Ti2GeSi3 (space group #13) by r2SCAN => shortest Ti–neighbor distance in the first coordination shell 2.564 angstrom, longest Ti–X distance (X = first-shell neighbor) 3.239 angstrom